Simulation summary

Q: What does r²SCAN+rVV10 give for a (010)-oriented Ba2FeS5Sb surface (space group #62) (top layer Ba, then S)?
A: The local magnetic moment of the topmost Fe atoms is 3.50 μB.

Task: estimate the r²SCAN with HSE06 band edges result for Cl_S in F4La2S2Sr (space group #139) (in the growth that favours it most) (remark: further charges may be stable).
Answer: formation energy E_f of the defect with charge +1 for a Fermi level at the top of the valence band -2.37 eV and formation energy E_f of the defect with charge 0 for a Fermi level at the top of the valence band 0.33 eV